Computed values

a-InGaO (In:Ga = 1:5), Ga atom (bonded to 5 O; 3.34 Å from the defect) at an O vacancy holding two H (charge +2; as one H on metal and a hydroxyl; the missing O was bonded to 3 Ga; nearest metals Ga at 1.8 Å, Ga at 2.1 Å, Ga at 2.1 Å, Ga at 3.1 Å and Ga at 3.6 Å) by r²SCAN (remark: not checked against measurements; a learned potential made the glass; without the cell's charged background, about 0.2 eV higher per unit of positive charge; with the core hole its sign may differ) => initial-state Ga 1s core-level binding energy shift relative to the Ga average in the defect-free film -0.03 eV, Ga 1s binding energy shift in the initial-state approximation, relative to the same atom without the defect 0.00 eV